Calculated properties

| Formula | Space group | Functional | Volume [Å³/atom] |
|---|---|---|---|
| Ag2Zn2Al3 | P21/c | r2SCAN | 16.8 |